{"formula": "tetragonal SrNiSi3", "sg": "I4mm, No. 107", "xc": "r2SCAN", "volume [Å³ per atom]": 17.0}
{"formula": "tetragonal K2CrBr4", "sg": "P4/mmm, No. 123", "xc": "r2SCAN+U+rVV10", "hole mass (along c) [m_e]": 7.9}